r²SCAN run on monoclinic TiVMn2As4 (titanium vanadium manganese arsenide) (P2/m, no. 10) finished: log-log slope of magnetic moment versus volume = 1.21, hydrostatic bulk modulus = 86.5 GPa
r²SCAN+U run on orthorhombic CoIn2O8Te (Cmmm, no. 65) finished: log-log slope of magnetic moment versus volume = 1.28, hydrostatic bulk modulus = 158 GPa
r²SCAN run on cubic V3W intermetallic (Fm-3m, no. 225) finished: log-log slope of magnetic moment versus volume = 8.52, hydrostatic bulk modulus = 189 GPa
r²SCAN run on monoclinic V2Pd3Pt4 intermetallic (C2/m, no. 12) finished: log-log slope of magnetic moment versus volume = 4.06, hydrostatic bulk modulus = 219 GPa